Calculated properties

Zn4S3Te [Pmm2]
functional: BEEF-vdW
remark: doubtful: it relaxed to a cell whose proportions differ from the given one's by over 8%
volume: 24.8 Å³ per atom

ZnAuPd [Cm], biaxial ε∥ = -0.75%, (001) plane
functional: PET-OMat-S (machine-learned potential)
volume: 15.7 Å³ per atom

In₂Ba [Imma]
functional: PBEsol
volume: 31.2 Å³ per atom

NiMoTa₂ [P4/mmm]
functional: vdW-DF3-opt1
volume: 15.3 Å³ per atom

In2SnSe [I-42d]
functional: r2SCAN
volume: 33.2 Å³ per atom

In₆Ir [P4/mmm], biaxial ε∥ = -1%, (001) plane
functional: r2SCAN
volume: 23.9 Å³ per atom

Ga7P2As2Sb3 [R3m]
functional: HSE06
volume: 24.7 Å³ per atom

Ga₃Ba₂Si [P6/mmm], biaxial ε∥ = -1%, (112̄0) plane
functional: PBEsol
volume: 26.3 Å³ per atom